{"compound": "the reaction AlHCl2* → AlCl2* + H* on Ru(0001)", "method": "RPBE//rev-vdW-DF2", "activation barrier from the adsorbed reactant [eV]": 0.08, "energy of the transition state relative to the gas-phase reactant [eV]": -1.95}
{"compound": "polar o-ZrO2 co-doped with cation-site Gd (6.25%) and anion-site F (3.12%)", "system": "unstressed, one Zr30Gd2O62F2 special quasi-random structure, single-domain, long axis labelled 1, positive 3 along the polarization relative to the fluorite parent phase", "method": "LDA", "remark": "not checked against measurements", "elastic constant C11 [GPa]": 382, "elastic constant C22 [GPa]": 385, "elastic constant C33 [GPa]": 370, "elastic constant C23 [GPa]": 135, "elastic constant C13 [GPa]": 128, "elastic constant C12 [GPa]": 162}
{"compound": "Si-terminated bare CoSi2(111) surface (outermost trilayer Si-Co-Si)", "system": "C atom (bonded to 2 F, and to Si and Co of the surface) of intact adsorbed CF2, adsorbed at an areal density of 0.91/nm²", "method": "r2SCAN ΔSCF on r2SCAN+rVV10 geometries", "remark": "not checked against measurements; at best metastable, as a reacted form is lower", "core-level C 1s binding-energy shift (relative to C bonded to 2 F in gaseous CF2, after adding the adsorbate-free surface's work function) [eV]": -6.35, "initial-state part of the C 1s shift (relative to C bonded to 2 F in gaseous CF2, after adding the adsorbate-free surface's work function) [eV]": -0.33, "final-state (screening) part of the C 1s shift (relative to C bonded to 2 F in gaseous CF2, after adding the adsorbate-free surface's work function) [eV]": -6.02}
{"compound": "perovskite SrTiO3 with 1 Y for Ti and 1 interstitial H in 8 formula units", "system": "lowest arrangement found, stress-free, space group P1, pseudocubic axes a ≤ b ≤ c", "method": "PBEsol on r2SCAN+rVV10 geometries", "remark": "not checked against measurements", "mean Born effective charge of Sr along a [e]": 2.48, "mean Born effective charge of Sr along b [e]": 2.53, "mean Born effective charge of Sr along c [e]": 2.62, "mean Born effective charge of Ti along a [e]": 6.39, "mean Born effective charge of Ti along b [e]": 6.02, "mean Born effective charge of Ti along c [e]": 5.61}
{"compound": "a-InGaZnO (In:Ga:Zn = 1:3:2)", "system": "Ga atom (bonded to 4 O at 1.82 to 1.86 Å), sample 5, generated by quenching, no defect introduced", "method": "r2SCAN with semicore states", "remark": "such values missed their lab check; a learned potential made the glass", "quadrupole coupling C_Q of ⁷¹Ga [MHz]": 17.5}
{"compound": "reaction V(NH2)3(g) + e⁻ → V(NH2)2⁺(g) + NH2⁻(g) + e⁻", "method": "PBE0-D3(BJ)//ωB97X-D3(BJ)", "remark": "not checked against measurements", "thermochemical threshold energy at 0 K [eV]": 9.71}
{"compound": "interstitial O in amorphous InGaZnO4", "system": "at a site where it rests at charge 0 as a peroxide ion, with O bonded to In at 2.22 Å, and O bonded to Ga at 1.92 Å, Ga at 2.08 Å, In at 2.39 Å", "method": "r²SCAN", "remark": "a learned potential made the glass; not checked against measurements, and a related check on crystals missed; the RPA puts such levels lower in energy; one site in one model; includes a lasting rearrangement of the glass", "transition level below conduction band (0/-2) [eV]": 1.06}
{"compound": "gas-phase ion-pair formation e⁻ + BMe2(NHMe) → BMe(NHMe)⁺ + CH3⁻ + e⁻", "method": "ωB97M-V//ωB97X-D3(BJ)", "remark": "not checked against measurements", "thermochemical threshold energy at 0 K [eV]": 10.14}
{"compound": "diamond cubic Si", "space_group": "Fd-3m", "system": "interstitial Hf, charge +2, spin 1, about C3v symmetry, nucleus: Si with 4 Si at 2.35 to 2.36 Å, 4.53 Å from the atom with the most spin, mean of 6 alike", "method": "HSE", "remark": "the ground state is unsure; the isotropic part lacks core polarization", "isotropic ²⁹Si hyperfine coupling a [MHz]": -8.86, "axial ²⁹Si hyperfine coupling b (A∥ = a + 2b) [MHz]": -0.25}
{"compound": "the gas-phase dissociative electron attachment e⁻ + IF4 → IF3⁻ + F", "method": "B2GP-PLYP-D3(BJ)//ωB97X-D3(BJ)", "remark": "not checked against measurements", "thermochemical threshold energy at 0 K [eV]": -0.87}
{"compound": "otherwise hydrogen-covered 4H-SiC(11-20)", "system": "reaction PH2* → PH* + H* (decomposition of an adsorbed fragment; the group's H moves to a surface C atom that is bonded to its site) at two bonded surface atoms (Si-PH2 and bare C), surface supercell of 1.07 nm²", "method": "rev-vdW-DF2//r2SCAN+rVV10", "remark": "not checked against measurements", "reaction energy [eV]": -0.82}
{"compound": "WOF4(AsH3)⁻(g) → WOF3(AsH3)⁻(g) + F(g)", "method": "ωB97M-V//ωB97X-D3(BJ)", "remark": "not checked against measurements; a ground state's spin is unsure", "dissociation energy at 0 K [eV]": 6.02}
{"compound": "clean Ir(111)", "system": "Cl atom (in BCl2; bonded to B) of the adsorbed product of the step BCl3 → BCl2* + Cl*, adsorbed at an areal density of 0.98/nm²", "method": "r2SCAN on r2SCAN+rVV10 geometries", "remark": "the product may have lower forms", "Bader charge of Cl (ground state) [e]": -0.69, "Bader charge of Cl (with the core hole, counting its charge) [e]": -0.05, "adsorbate's gain of Bader electrons with the core hole (which overstates the charge transfer)": 0.69}
{"compound": "RuH(PF3) adsorbed on Ru/Si-terminated CsCl-type RuSi(110)", "method": "optB88-vdW//rev-vdW-DF2", "remark": "the same calculation in rev-vdW-DF2 missed its lab check", "formation energy (against Ru(s), HF(g), PH3(g) and H2(g)) [eV]": -2.11}
{"compound": "gaseous Mo(OH)3", "system": "name: trihydroxomolybdenum", "method": "PBE0-D3(BJ)//ωB97X-D3(BJ)", "remark": "the doublet is spin-contaminated, so the true gap may differ much", "electronic energy of the doublet relative to the quartet [eV]": 0.64}
{"compound": "bixbyite In2O3", "space_group": "Ia-3", "system": "F on O's site next to Zn on In's site, charge 0, on the In site with 6 O at 2.13 to 2.23 Å, atom: O with 1 Zn at 2.04 Å and 3 In at 2.16 to 2.20 Å, 2.0 Å from the defect", "method": "HSE06 ΔSCF on r2SCAN geometries", "remark": "such values missed their lab check", "core-level O 1s binding-energy shift (relative to the perfect crystal) [eV]": -0.32}